compound, symmetry, functional, formation energy from the elements [eV/atom]
ScZrFeSi2, C2/m, DFT (r2SCAN), -0.7